Formula & Symmetry & Theory & Calculated band gap [eV] \\
\hline
Sr₃Ca₄ & I4/mmm & SCAN+rVV10 & 0.0 \\